DFT results

reduced-density amorphous InGaZnO4 (ρ = 5.24 g cm⁻³), O atom (bonded to 2 In and 1 Zn at 1.90 to 2.12 Å), undefected host, quenched structure no. 2 | LAK on r²SCAN geometries (remark: such values missed their lab check; a learned potential made the glass) | ¹⁷O C_Q: 3.73 MHz